Computed values

Crystal & Space group & System & Method & Result \\
\hline
Ga$_{5}$BAs$_{6}$ & Pmm2 & - & HSE06@PBE & theoretical largest E$_{g}$ near the Fermi energy 1.284 eV; theoretical gap between the highest occupied and lowest unoccupied levels 1.284 eV \\
SnGe$_{2}$N$_{4}$ & P2$_{1}$/m & (010) surface, thickness t = 8.1 Å & GGA-PBEsol & electron affinity 5.66 eV \\
AlB2N3 & Cc & (010) surface, 4.0 Å film & r²SCAN & E$_{vac}$ − E$_{VBM}$ 6.02 eV \\
GeSSe & - & Ta substituting for Ge (next to 2 S and 4 Se) in a sheet, 1 in 16 & GGA-PBE & a-axis length 3.581 Å; lattice constant b 6.111 Å; thickness between the outermost atoms 3.496 Å; average bond length at the dopant site (6 nearest neighbors) 2.565 Å; per-atom area change ΔA/A$_{0}$ 1.033 % \\
CaF$_{2}$ & - & thin (111)-oriented layer, slab thickness of about 9 Å & r²SCAN & E$_{vac}$ − E$_{VBM}$ 8.56 eV \\
HfSiC$_{2}$ & P6$_{3}$mc & - & HSE06@PBE & theoretical E$_{g}$^dir 1.895 eV \\
MoTaW$_{12}$ & P-1 & - & r²SCAN & mean Ta–neighbor distance (8 nearest neighbors) 2.765 Å \\
CaC2-type LuC$_{2}$ & - & (100) surface, thickness t = 5.3 Å & GGA-PBEsol & DOS within ~0.2 eV of E$_{F}$ 0.313 states/eV per atom \\
ordered CdSe$_{0.4}$Te$_{0.6}$ & I-4m2 & (100) surface, thickness t = 6.7 Å & PBEsol+D3 & E$_{vac}$ − E$_{VBM}$ 5.31 eV \\
GaMg$_{2}$Be$_{9}$ & P-62m & - & r²SCAN & average volume per atom 11.2 Å³/atom \\
ZnAgMg$_{2}$ & Fm-3m & (110) surface, thickness t = 9.4 Å & r²SCAN & surface energy 0.84 J m-2 \\
ilmenite NiTiO3 & R-3 & (0001) surface, 13.8 Å film & GGA-PBE & electron affinity 6.79 eV \\